First-principles data

| Crystal | System | Functional | Remark | Result |
|---|---|---|---|---|
| a-SiO2 slab with 4.1 surface OH per nm² | reaction O-H* + CCTBA → O-Co2(CO)6(C6H10·H)* (CCTBA = dicobalt hexacarbonyl tert-butylacetylene), 1.45 nm² supercell, gas pressure 10 Pa | transition-state theory on ωB97M-V//r²SCAN+rVV10 | r2SCAN+rVV10 missed its lab check on sticking probabilities; its electronic state is in doubt; one patch of a glass that a learned potential made; the adsorbed and transition states count from slightly different forms of the surface; the reference surface relaxed to a lower form; the slab has a lower form; with estimated vibrations | log10(k/s⁻¹) from the adsorbed state at 250 °C 0.7 |
| amorphous Si3N4 film surface with NH2 and NH site densities of 4.3 and 4.3 nm⁻², respectively | reaction [C2H2N3]* + Hf(NMe2)4 → NMe2* + [C2H2N3]Hf(NMe2)3 (Hf(NMe2)4 = tetrakis(dimethylamido)hafnium) at a full inhibitor layer of 1,2,4-triazole (bound by triazole + NH2* → C2H2N3* + NH3; 3.4 per nm²), 1.16 nm² supercell, gas pressure 10 Pa | transition-state theory on rev-vdW-DF2//r²SCAN+rVV10 | not checked against measurements; its edge-sharing tetrahedra may be unusually reactive; one patch of a glass that a learned potential made; the slab has a lower form; with estimated vibrations | log10(k/s⁻¹) from the adsorbed state at 250 °C -4.8 |
| a-Al2O3 slab with 7.2 surface OH per nm² | reaction Mo(CO)6 → Mo(CO)5* + CO at a full inhibitor layer of butylphosphonic acid (bound by BuPO3H2 + OH* → PC4H10O3* + H2O; 5.4 per nm²), less one molecule per cell,, 1.11 nm² supercell, gas pressure 10 Pa | transition-state theory on optB88-vdW//r²SCAN+rVV10 | not checked against measurements; from a constrained structure, not a true saddle; one patch of a glass that a learned potential made; the reference layer relaxed to a lower form; the slab has a lower form; with estimated vibrations | log10(k/s⁻¹) from the adsorbed state at 250 °C -37.7 |
| pristine Cu(111) | reaction MoO2Cl2 → MoO2Cl* + Cl* at a full inhibitor layer of butylphosphonic acid (bound by BuPO3H2 → PC4H10O3* + ½ H2; 5.4 per nm²), 1.48 nm² supercell, gas pressure 10 Pa | transition-state theory on optB88-vdW//r²SCAN+rVV10 | not checked against measurements; from a constrained structure, not a true saddle; includes a rearrangement of the surface; the inhibitors move aside, over an unknown barrier; the top may be a constrained point on the way into the layer; with estimated vibrations | log10(k/s⁻¹) from the adsorbed state at 400 °C -4.3 |
| pristine Ru(0001) | reaction Hf(NMe2)4 → Hf(NMe2)3* + NMe2* (Hf(NMe2)4 = tetrakis(dimethylamido)hafnium) at a full inhibitor layer of benzaldehyde (bound by benzaldehyde → C7H5O* + ½ H2; 2.5 per nm²), less one molecule per cell,, 1.57 nm² supercell, gas pressure 10 Pa | transition-state theory on rev-vdW-DF2//r²SCAN+rVV10 | not checked against measurements; the inhibitors move aside, over an unknown barrier; with estimated vibrations | log10(k/s⁻¹) from the adsorbed state at 250 °C -1.2 |
| a-HfO2 slab with 6.7 surface OH per nm² | reaction Hf(NMe2)4 → HfC8H24N4(H)* (in which the surface's O-H bond parts, with what it took from the surface in brackets; Hf(NMe2)4 = tetrakis(dimethylamido)hafnium), 1.19 nm² supercell, gas pressure 10 Pa | transition-state theory on rev-vdW-DF2//r²SCAN+rVV10 | this method missed its lab check on sticking probabilities; from a constrained structure, not a true saddle; includes a rearrangement of the surface; one patch of a glass that a learned potential made; with estimated vibrations | log10(k/s⁻¹) from the adsorbed state at 250 °C 12.3 |
| pristine W(110) | reaction Mo(C6H6)2 → C12H11Mo* + H* (by C-H scission) at a full inhibitor layer of acetic acid (bound by AcOH → C2H3O2* + ½ H2; 7.4 per nm²), 1.48 nm² supercell, gas pressure 10 Pa | transition-state theory on optB88-vdW//r²SCAN+rVV10 | not checked against measurements; from a constrained structure, not a true saddle; the inhibitors move aside, over an unknown barrier; with estimated vibrations | log10(k/s⁻¹) from the adsorbed state at 250 °C -53.1 |
| Cl-passivated Si(100)-2×1 with each dimer atom bonded to one Cl | reaction PH2(tBu) → PH(tBu)* + H* (opening one of the surface's Si-Si bonds; PH2(tBu) = (tert-butyl)phosphine), 1.18 nm² supercell, gas pressure 10 Pa | transition-state theory on optB88-vdW//r²SCAN+rVV10 | r2SCAN+rVV10 missed its lab check on sticking probabilities; with estimated vibrations | log10(k/s⁻¹) from the adsorbed state at 250 °C -2.8 |
| pristine TiN(100) | reaction Ru(chd)(CO)3 → RuC9H8O3* (in which its C bonds to the surface's N; Ru(chd)(CO)3 = tricarbonyl(1,3-cyclohexadiene)ruthenium), 1.16 nm² supercell, gas pressure 10 Pa | transition-state theory on rev-vdW-DF2//r²SCAN+rVV10 | this method missed its lab check on sticking probabilities; a structure isn't fully relaxed; with estimated vibrations | log10(k/s⁻¹) from the adsorbed state at 250 °C 5.6 |
| bare Mo(110) | reaction SiMe(NMe2)3 → C7H20N3Si* + H* (by C-H scission; SiMe(NMe2)3 = tris(dimethylamino)(methyl)silane), 1.12 nm² cell, gas at 10 Pa | transition-state theory on optB88-vdW//r²SCAN+rVV10 | r2SCAN+rVV10 missed its lab check on sticking probabilities; with estimated vibrations | log10(k/s⁻¹) from the adsorbed state at 250 °C 9.7 |
| H-passivated Ge(100)-2×1 with each dimer atom bonded to one H | reaction SiH4 → SiH3* + H*, 1.28 nm² supercell, gas pressure 10 Pa | transition-state theory on optB88-vdW//r²SCAN+rVV10 | r2SCAN+rVV10 missed its lab check on sticking probabilities; with estimated vibrations | log10(k/s⁻¹) from the adsorbed state at 250 °C -3.0 |
| amorphous Si2N2O surface terminated with 1.7 NH2, 3.4 OH and 3.4 NH groups per nm² | reaction N-H* + GeH4 → N-GeH3* + H2, 1.18 nm² supercell, gas pressure 10 Pa | transition-state theory on optB88-vdW//r²SCAN+rVV10 | r2SCAN+rVV10 missed its lab check on sticking probabilities; its edge-sharing tetrahedra may be unusually reactive; one patch of a glass that a learned potential made; the slab has a lower form; with estimated vibrations | log10(k/s⁻¹) from the adsorbed state at 250 °C -5.6 |